Calculated properties

EuPSe3 (P2_1/c) | HSE06 | calculated band gap 2.15 eV
SrMg2(PO4)2 (P-3) | HSE06 | calculated band gap 6.69 eV
MgMnVF6 (P42nm) | r2SCAN+U | electron mass (in the ab plane) 0.57 m_e | electron mass (along c) 0.54 m_e
Np2FrO6 (P-1) | r²SCAN | calculated band gap 1.05 eV
Sn3AlPd4Sr2 (P-4m2) | r²SCAN | reflectance (450 nm) 49 % | reflectance (550 nm) 68 % | reflectance (633 nm) 70 % | reflectance (650 nm) 68 %
CuHf3C (Cmcm) | r²SCAN | states at the Fermi level per eV per atom of its element (Hf 5d) 0.51 | states at the Fermi level per eV per atom of its element (Cu 3d) 0.090 | states at the Fermi level per eV per atom of its element (C 2p) 0.058
UBr4Cl (P-1) | r2SCAN+rVV10 | formation energy -1.51 eV per atom
Ga5ZnAg (C2/c) | r²SCAN | mean Bader charge (Ag) -0.50 e | mean Bader charge (Zn) 0.02 e | mean Bader charge (Ga) 0.10 e
MgLa2As2 (P4/mbm) | r2SCAN+rVV10 | volume 25.8 Å³ per atom
Sc3CrRu4 (P4/mmm) | r²SCAN | plasma frequency 4.82 eV | rms Fermi velocity 4.45 ×10⁵ m/s | resistivity times mean free path 11.2 ×10⁻¹⁶ Ω m² | lowest plasma frequency 3.38 eV | highest plasma frequency 5.40 eV | resistivity times mean free path along best axis 9.38 ×10⁻¹⁶ Ω m²
CoInAs (Pmn21) | r²SCAN | absorption of a small sphere in water (400 to 700 nm) 10 μm²/μm³ | absorption of a small sphere in water (700 to 1350 nm) 3.6 μm²/μm³
Zn4PtIr2 (Cmmm) | r²SCAN | volume 15.0 Å³ per atom